compound; space group; case; functional; result
In3AsSb2; Cm; -; DFT (r2SCAN); DOS within ~0.2 eV of EF 0.380 states/eV per atom
WHfS₄; Cmm2, No. 35; -; rSCAN; DOS within ~0.2 eV of EF 0.531 states/eV per atom
1T-titanium(IV) selenide; -; uniaxial [112̄0] strain of +1.5%, laterally clamped; HSE06+D3(BJ); DOS within ~0.2 eV of EF 0.063 states/eV per atom
MnFe₃S₄; P4̄2m, No. 111; -; rev-vdW-DF2+SOC; "DOS within ~0.2 eV of EF 0.746 states/eV per atom; maximum spin magnetic moment on a single atom 1.092 μB; largest absolute orbital contribution to an atom's magnetic moment 0.030 μB"
Cu₃InO₆; Cmmm, No. 65; -; DFT-PBEsol; "DOS within ~0.2 eV of EF 0.699 states/eV per atom; spin polarization around the Fermi energy 1.96 %; maximum spin magnetic moment on a single atom 0.185 μB"
In2GeS4; I-4m2; -; LAK; DOS within ~0.2 eV of EF 0.096 states/eV per atom
Mn₅Fe₃; Cmmm, No. 65; -; DFT (r2SCAN); "DOS within ~0.2 eV of EF 0.706 states/eV per atom; spin polarization around the Fermi energy -56.25 %; maximum spin magnetic moment on a single atom 3.769 μB"
Ni₂Cu; P2/m, No. 10; -; DFT-PBEsol; "DOS within ~0.2 eV of EF 1.266 states/eV per atom; spin polarization around the Fermi energy -58.23 %; maximum spin magnetic moment on a single atom 0.487 μB"
LaCdIn; P6₃mc, No. 186; -; DFT-PBEsol; DOS within ~0.2 eV of EF 0.185 states/eV per atom
SmScP₂; R3̄m, No. 166; cell parameters taken from LaScP₂; PBEsol+SOC; "DOS within ~0.2 eV of EF 2.512 states/eV per atom; maximum spin magnetic moment on a single atom 5.181 μB; largest absolute orbital contribution to an atom's magnetic moment 2.205 μB"
Hg₅Se₂Te₃; Immm, No. 71; -; HLE17; DOS within ~0.2 eV of EF 0.540 states/eV per atom
InB₃P₃As; Cm, No. 8; (001) in-plane biaxial strain of -1%; DFT (r2SCAN); "DOS within ~0.2 eV of EF 0.045 states/eV per atom; ΔE vs. the undeformed cell 2.220 meV/atom; avg. in-plane stress (+ = tension) -2.146 GPa"
VWMoMn; P4₂/mmc, No. 131; uniaxial [001] strain of +1%, laterally clamped; DFT (r2SCAN); "DOS within ~0.2 eV of EF 0.375 states/eV per atom; ΔE vs. the undeformed cell 1.995 meV/atom; stress along the uniaxial loading direction (positive for tension) 4.856 GPa"
BaIr₂Sn₅; Immm, No. 71; -; DFT-PBEsol; DOS within ~0.2 eV of EF 0.408 states/eV per atom
MnIrCoAl; P4/nmm, No. 129; ε_[001] = +2.4%, uniaxial; MS-B86bl; "DOS within ~0.2 eV of EF 0.611 states/eV per atom; spin polarization around the Fermi energy 70.44 %; maximum spin magnetic moment on a single atom 3.189 μB"
Cr₂Ni₃; I4/mmm, No. 139; cell parameters taken from Cr₂Rh₃; DFT (r2SCAN); DOS within ~0.2 eV of EF 1.467 states/eV per atom
Ta₂Nb₂CN₃; Cm, No. 8; ε_[100] = -2%, uniaxial; MN12-L; DOS within ~0.2 eV of EF 0.297 states/eV per atom
W3NbS7Se; -; sheet; SCAN; DOS within ~0.2 eV of EF 0.281 states/eV per atom
TiMo₃; R3̄m, No. 166; (112̄0) plane strained biaxially by +3%, remaining dimensions unchanged; DFT-PBEsol; "DOS within ~0.2 eV of EF 0.863 states/eV per atom; average band velocity magnitude at EF 4.960 10⁵ m/s; ΔE vs. the undeformed cell 40.11 meV/atom; avg. in-plane stress (+ = tension) 13.53 GPa"
TiIr₅; F4̄3m, No. 216; cell parameters taken from TiCo₅; DFT (r2SCAN); "DOS within ~0.2 eV of EF 0.893 states/eV per atom; Hill-averaged shear modulus GH 280.2 GPa; E_VRH 761.1 GPa; C11 1215 GPa; C12 734.9 GPa; C44 310.6 GPa"
Lu₃ScGe₄; Cm, No. 8; (010) in-plane biaxial strain of +2%; r2SCAN+rVV10; "DOS within ~0.2 eV of EF 0.405 states/eV per atom; ΔE vs. the undeformed cell 10.11 meV/atom; avg. in-plane stress (+ = tension) 3.832 GPa"
Co₂NiSn; P4/mmm, No. 123; -; optB86b-vdW; "DOS within ~0.2 eV of EF 1.348 states/eV per atom; average band velocity magnitude at EF 1.493 10⁵ m/s; spin polarization around the Fermi energy -76.69 %; maximum spin magnetic moment on a single atom 1.007 μB"
Mn4C3O; Cmmm; -; DFT (r2SCAN); "DOS within ~0.2 eV of EF 0.365 states/eV per atom; spin polarization around the Fermi energy 7.45 %; maximum spin magnetic moment on a single atom 3.147 μB"
HfTe; P4/nmm; -; GW (G₀W₀@PBEsol); "DOS within ~0.2 eV of EF 0.640 states/eV per atom; average band velocity magnitude at EF 3.565 10⁵ m/s"